Compound; Space group; System; Method; Remark; Result
(11-20)-oriented ordered AlP0.6As0.4 surface; R3m; d_slab = 7.9 Å; DFT-r2SCAN; -; ionisation energy 5.9 eV
(001)-oriented RuPtGeSi surface; P2_1; d_slab = 9.9 Å; revPBE; -; work function 4.1 eV
Y2Ni2SiTe; R3m; (11-20) surface, 4.3 Å film; DFT (LDA); -; "mean nearest-neighbour (NN) spacing 2.405 Å; film thickness t from the outermost nuclear positions 2.611 Å; smallest interatomic separation 2.257 Å"
IrRuSe4; P2_1/c; -; DFT (LDA); doubtful: it includes the strain energy of another functional's geometry; ΔEf -0.4 eV/atom
Nb6BiSb; Pm-3; -; DFT-PBE; -; electronic density of states near the Fermi level (within about 0.4 eV) 0.568 states/eV per atom
(11-20)-oriented YScInN3 surface; P3m1; d_slab = 6.7 Å; DFT-r2SCAN; -; calculated energy gap 1.2 eV
In2Ga4SeS5; -; cadmium at the gallium position (site 1 of 4) in a sheet, 1 of 12 replaced; DFT-PBEsol; -; EA 5.7 eV
YRh2Ge2; I4/mmm; Si substituting for Ge, 10% Si; DFT-PBEsol; -; electronic density of states near the Fermi level (within about 0.4 eV) 0.470 states/eV per atom
ordered Sb2Se2.5S0.5; Cm; -; PBE+D3(BJ); -; V/N 26 Å^3/atom
ordered Hf0.5Ti0.5Si2; Amm2; neutral titanium-site vacancy, pure-element reservoirs, 30-atom supercell; rev-vdW-DF2; doubtful: it includes the strain energy of another functional's geometry; ΔEf 2.6 eV
V2AlO4; Imma; manganese at the vanadium position (6-fold site), 1 of 8 replaced; DFT-r2SCAN; -; substitutional energy 1.0 eV
VN; F-43m; -; DFT-PBEsol; -; "electronic density of states near the Fermi level (within about 0.2 eV) 0.932 states/eV per atom; ⟨vF⟩ 2.496 10⁵ m/s"
Hf2PbSi; Pmn2_1; -; DFT-HSE06; doubtful: the step to a band edge, which was taken from another method's bands, may not hold here; calculated energy gap 0.0 eV
sillimanite (Al2SiO5); Pnma; neutral Al vacancy (4-fold site), 32-atom cell, from the pure elements; DFT-PBEsol; -; ΔEf 13.0 eV
(100)-oriented VNbO4 surface; Imm2; d_slab = 7.9 Å; HSE06+D3(BJ); -; net magnetic moment μ 0.3 μB per atom
Sn4S3O; -; sheet; DFT-PBE; doubtful: it includes the strain energy of another functional's geometry; mixing energy relative to isostructural SnO and SnS sheets 40.83 meV atom⁻¹